[PBEsol] adsorbed Zr monomer at a type-B step (triangular microfacet) on Ru(0001) (remark: the same calculation in r2SCAN+rVV10 missed its lab check on metal adatoms): adsorption energy at the step foot, relative to the free atom (negative = bound) = -8.348 eV